PET-MAD-S 1.6 (machine-learned potential) predicts that the (010) surface of Ti2HfCN2 in Imm2 (4.3 Å film) has a surface formation energy of 1.77 J m⁻².

MACE-MPA-0 (machine-learned potential) gives PbSiGe2(100) in Pmn21 (thickness t = 6.3 Å) a surface formation energy of 0.51 J m⁻².

DFT-r2SCAN gives SrAg2(110) in Imma (thickness t = 6.0 Å) (remark: doubtful: it includes the strain energy of another functional's geometry) a surface formation energy of 0.80 J m⁻².

DFT-PBE predicts that ordered Zr0.5Ti0.5Si(010) in Pmc21 (thickness t = 15.4 Å) (remark: doubtful: it includes the strain energy of another functional's geometry) has a surface formation energy of 2.26 J m⁻².

DFT-PBE predicts that rock-salt InP(001) in Fm-3m (thickness t = 8.2 Å) has a surface formation energy of 0.40 J m⁻². When InP (F-43m) is measured, the surface energy is 0.86 J/m² ((110) face, fracture surface energy).

DFT-r2SCAN gives rock-salt NbC(001) in Fm-3m (thickness t = 9.0 Å) (remark: doubtful: it includes the strain energy of another functional's geometry) a surface formation energy of 1.44 J m⁻². In experiments on NbC (Fm-3m), the mean surface energy is 2.35 J/m².

PET-OMat-S (machine-learned potential) predicts that ordered Mg0.5Cd0.5Te(11-20) in P3m1 (thickness t = 4.6 Å) has a surface formation energy of 0.20 J m⁻².

DFT-PBE predicts that Nb2CoCuSn2(11-20) in P3m1 (thickness t = 6.5 Å) (remark: doubtful: it includes the strain energy of another functional's geometry) has a surface formation energy of 1.35 J m⁻².

DFT (LDA) gives ordered Ga0.5Al0.5P(11-20) in P3m1 (thickness t = 5.8 Å) (remark: doubtful: it includes the strain energy of another functional's geometry) a surface formation energy of 1.02 J m⁻².

revPBE+D3(BJ) gives the (111) surface of SrBi3 in Pm-3m (14.4 Å film) (remark: doubtful: it includes the strain energy of another functional's geometry) a surface formation energy of 0.79 J m⁻².

DFT-PBEsol gives Nb2WRuN3(100) in Imm2 (thickness t = 4.2 Å) a surface formation energy of 1.67 J m⁻².

r2SCAN+rVV10 gives ordered ZnS0.25Se0.5Te0.25(11-20) in P3m1 (thickness t = 6.1 Å) (remark: doubtful: it includes the strain energy of another functional's geometry) a surface formation energy of 0.45 J m⁻².

PET-OMAD-S (machine-learned potential) predicts that HfZr2N3(001) in Immm (thickness t = 14.4 Å) has a surface formation energy of 2.70 J m⁻².

DFT-PBE predicts that TiNbC2(110) in P4/mmm (thickness t = 4.4 Å) (remark: doubtful: it includes the strain energy of another functional's geometry) has a surface formation energy of 1.64 J m⁻².

CHGNet 0.3.0 (machine-learned potential) gives the (110) surface of NiCuO4 in Imma (7.9 Å film) a surface formation energy of 0.53 J m⁻².

PET-OMat-S (machine-learned potential) gives HfN(10-10) in P63/mmc (thickness t = 13.6 Å) a surface formation energy of 1.54 J m⁻².

PET-OMat-S (machine-learned potential) gives AuCuSn2(10-10) in P-3m1 (thickness t = 14.7 Å) a surface formation energy of 0.61 J m⁻².

DFT-PBE gives Fe4Co(10-11) in R-3m (thickness t = 8.3 Å) (remark: doubtful: it includes the strain energy of another functional's geometry) a surface formation energy of 3.57 J m⁻².

DFT-r2SCAN gives monoclinic Bi2Pd(001) (thickness t = 5.6 Å) (remark: doubtful: it includes the strain energy of another functional's geometry) a surface formation energy of 0.43 J m⁻².

DFT-r2SCAN predicts that NbSiAs(100) in P4/nmm (thickness t = 5.2 Å) has a surface formation energy of 2.06 J m⁻².

r2SCAN+rVV10 gives Ru5Ni(100) in Pmn21 (thickness t = 5.4 Å) (remark: doubtful: it includes the strain energy of another functional's geometry) a surface formation energy of 3.61 J m⁻².

SevenNet-0 (machine-learned potential) gives the (100) surface of tetragonal SrTiO3 in I4/mcm (8.3 Å film) a surface formation energy of 0.94 J m⁻².

DFT-PBE gives the (100) surface of YScO3 in Pnma (8.6 Å film) a surface formation energy of 1.20 J m⁻².

MACE-MPA-0 (machine-learned potential) gives ilmenite-type MgSnO3(0001) in R-3 (thickness t = 19.0 Å) a surface formation energy of 1.01 J m⁻².